## wurtzite AlN with 16.7% Ca and 16.7% Si on the cation sublattice, (0001) film, biaxial strain ε = -1%, one quasi-random cation arrangement in an Al32Ca8Si8N48 cell
DFT (LDA) results
remark: not checked against measurements
longitudinal sound speed along c at open circuit: 9.83 km/s

## wurtzite Al0.75Sc0.25N with 8.33% Ti on the cation sublattice and 8.33% C on the anion sublattice, relaxed lattice parameters and positions (zero stress), one Al32Sc12Ti4C4N44 SQS, no configurational averaging
hybrid DFT (HSE06) results
longitudinal sound speed along c at open circuit: 8.91 km/s

## wurtzite GaN with Sc on 25% of the cation sites, with the dopants filling whole columns along c, stress-free, Ga36Sc12N48 cell
DFT-PBEsol results
remark: not checked against measurements
longitudinal sound speed along c at open circuit: 7.32 km/s

## boron-doped wurtzite GaN (8.33% of cation sites), (0001) film, biaxial strain ε = +3%, one quasi-random cation arrangement in a Ga44B4N48 cell
DFT-PBEsol results
remark: not checked against measurements
longitudinal sound speed along c at open circuit: 7.83 km/s

## beryllium-doped wurtzite ZnO (25% of cation sites), relaxed lattice parameters and positions (zero stress), one Zn36Be12O48 SQS, no configurational averaging
hybrid DFT (HSE06) results
remark: not checked against measurements
longitudinal sound speed along c at open circuit: 6.67 km/s

## wurtzite GaN with 8.33% Mg and 8.33% Hf on the cation sublattice, relaxed lattice parameters and positions (zero stress), one Ga40Mg4Hf4N48 SQS, no configurational averaging
DFT-PBEsol results
remark: not checked against measurements
longitudinal sound speed along c at open circuit: 7.11 km/s

## wurtzite GaN with 33.3% Zn and 16.7% Ta on the cation sublattice, relaxed lattice parameters and positions (zero stress), one Ga24Zn16Ta8N48 SQS, no configurational averaging
DFT (LDA) results
remark: not checked against measurements
longitudinal sound speed along c at open circuit: 6.16 km/s

## wurtzite GaN with Ca on 8.33% of the cation sites and Ti on 8.33% of the cation sites, stress-free, one quasi-random Ga40Ca4Ti4N48 cell
r²SCAN+rVV10 results
remark: not checked against measurements
longitudinal sound speed along c at open circuit: 7.55 km/s

## Mg-doped wurtzite ZnO (50% of cations replaced), dopants in full columns along [0001], σ = 0, Zn24Mg24O48 supercell
DFT (r2SCAN) results
remark: not checked against measurements
longitudinal sound speed along c at open circuit: 7.10 km/s

## scandium-doped wurtzite GaN (16.7% of cation sites), (0001) film, biaxial strain ε = +1%, one quasi-random cation arrangement in a Ga40Sc8N48 cell
DFT-PBEsol results
remark: not checked against measurements
longitudinal sound speed along c at open circuit: 7.25 km/s

## wurtzite GaN with 4.17% Ca and 4.17% Hf on the cation sublattice, relaxed lattice parameters and positions (zero stress), one Ga44Ca2Hf2N48 SQS, no configurational averaging
hybrid DFT (HSE06) results
remark: not checked against measurements
longitudinal sound speed along c at open circuit: 7.56 km/s

## wurtzite AlN with Mg on 16.7% of the cation sites and Zr on 16.7% of the cation sites, (0001) film at 0% biaxial strain, one quasi-random Al32Mg8Zr8N48 cell
DFT-PBEsol results
remark: not checked against measurements
longitudinal sound speed along c at open circuit: 8.38 km/s

## wurtzite AlN with 8.33% Ca and 8.33% Zr on the cation sublattice, (0001) film, biaxial strain ε = -1%, one quasi-random cation arrangement in an Al40Ca4Zr4N48 cell
DFT-PBEsol results
remark: not checked against measurements
longitudinal sound speed along c at open circuit: 9.38 km/s

## wurtzite Zn0.67Mg0.33O with Zr on 4.17% of the cation sites and compensating vacancies on 4.17% of the cation sites, stress-free, one quasi-random Zn28Mg16Zr2O48 cell
DFT-PBEsol results
remark: not checked against measurements
longitudinal sound speed along c at open circuit: 5.66 km/s

## wurtzite AlN with 16.7% Zn and 16.7% Zr on the cation sublattice, relaxed lattice parameters and positions (zero stress), one Al32Zn8Zr8N48 SQS, no configurational averaging
hybrid DFT (HSE06) results
longitudinal sound speed along c at open circuit: 8.36 km/s

## Mg/Zr co-substituted wurtzite-type AlN with cation fractions x_Mg = 12.5% and x_Zr = 12.5% and the dopants successively filling adjacent cation planes normal to [0001], σ = 0, Al36Mg6Zr6N48 supercell
r²SCAN+rVV10 results
longitudinal sound speed along c at open circuit: 9.67 km/s

## wurtzite AlN with Zn on 12.5% of the cation sites and Hf on 12.5% of the cation sites, stress-free, one quasi-random Al36Zn6Hf6N48 cell
r²SCAN+rVV10 results
longitudinal sound speed along c at open circuit: 8.06 km/s

## wurtzite AlN with Zn on 2.08% of the cation sites and O on 2.08% of the anion sites, stress-free, one quasi-random Al47ZnN47O cell
DFT (LDA) results
longitudinal sound speed along c at open circuit: 10.85 km/s

## wz-Al0.75Sc0.25N with Hf and compensating vacancies on 18.8% and 6.25% of the cation lattice sites, respectively, relaxed lattice parameters and positions (zero stress), one Al24Sc12Hf9N48 SQS, no configurational averaging
hybrid DFT (HSE06) results
longitudinal sound speed along c at open circuit: 6.66 km/s

## wurtzite GaN with Mg on 16.7% of the cation sites and Zr on 16.7% of the cation sites, (0001) film at +2% biaxial strain, one quasi-random Ga32Mg8Zr8N48 cell
DFT (LDA) results
remark: not checked against measurements
longitudinal sound speed along c at open circuit: 6.76 km/s

## wurtzite Al0.67Sc0.33N with 4.17% Zn on the cation sublattice and 4.17% O on the anion sublattice, relaxed lattice parameters and positions (zero stress), one Al30Sc16Zn2N46O2 SQS, no configurational averaging
r²SCAN+rVV10 results
longitudinal sound speed along c at open circuit: 8.55 km/s

## gadolinium-doped wurtzite AlN (33.3% of cation sites), (0001) film, biaxial strain ε = +1%, one quasi-random cation arrangement in an Al32Gd16N48 cell
DFT-PBEsol results
remark: not checked against measurements
longitudinal sound speed along c at open circuit: 6.68 km/s

## wz-Al0.75Sc0.25N with Hf and compensating vacancies on 6.25% and 2.08% of the cation lattice sites, respectively, (0001) film, biaxial strain ε = -3%, one quasi-random cation arrangement in an Al32Sc12Hf3N48 cell
DFT (r2SCAN) results
remark: not checked against measurements
longitudinal sound speed along c at open circuit: 8.59 km/s

## indium-doped wurtzite GaN (50% of cation sites), relaxed lattice parameters and positions (zero stress), one Ga24In24N48 SQS, no configurational averaging
DFT-PBEsol results
remark: not checked against measurements; the gap is narrow, which makes responses unsure
longitudinal sound speed along c at open circuit: 6.63 km/s

## wurtzite AlN with 4.17% Sr and 4.17% Sn on the cation sublattice, relaxed lattice parameters and positions (zero stress), one Al44Sr2Sn2N48 SQS, no configurational averaging
r²SCAN+rVV10 results
longitudinal sound speed along c at open circuit: 10.13 km/s

## wz-AlN with Zr and compensating vacancies on 18.8% and 6.25% of the cation lattice sites, respectively, relaxed lattice parameters and positions (zero stress), one Al36Zr9N48 SQS, no configurational averaging
DFT (LDA) results
longitudinal sound speed along c at open circuit: 8.38 km/s

## wurtzite AlN with 16.7% Zn and 16.7% Zr on the cation sublattice, (0001) film, biaxial strain ε = -3%, one quasi-random cation arrangement in an Al32Zn8Zr8N48 cell
DFT-PBEsol results
remark: not checked against measurements
longitudinal sound speed along c at open circuit: 8.73 km/s

## wurtzite GaN with Zn on 6.25% of the cation sites and Mo on 2.08% of the cation sites, stress-free, one quasi-random Ga44Zn3MoN48 cell
DFT-PBEsol results
remark: not checked against measurements
longitudinal sound speed along c at open circuit: 7.67 km/s

## wurtzite GaN with Dy on 8.33% of the cation sites, stress-free, one quasi-random Ga44Dy4N48 cell
DFT (r2SCAN) results
remark: not checked against measurements
longitudinal sound speed along c at open circuit: 7.31 km/s

## hexagonal wurtzite GaN having Mg on 12.5% of its cation sites and compensating vacancies on 4.17% of its N sites, relaxed lattice parameters and positions (zero stress), one Ga42Mg6N46 SQS, no configurational averaging
DFT (LDA) results
remark: not checked against measurements; the gap is narrow, which makes responses unsure
longitudinal sound speed along c at open circuit: 7.69 km/s

## hexagonal wurtzite GaN having Zn on 6.25% of its cation sites and compensating vacancies on 2.08% of its N sites, relaxed lattice parameters and positions (zero stress), one Ga45Zn3N47 SQS, no configurational averaging
DFT (r2SCAN) results
remark: not checked against measurements
longitudinal sound speed along c at open circuit: 7.91 km/s

## w-AlN:In with In at 16.7% of cation sites, filling adjacent (0001) cation layers successively, σ = 0, Al40In8N48 supercell
DFT (LDA) results
longitudinal sound speed along c at open circuit: 9.55 km/s